- MnCu4In (F-43m), uniaxial strain ε = +2% along [110]: GGA-PBEsol min. optical phonon freq. at Γ (imag. as negative) 74.95 cm-1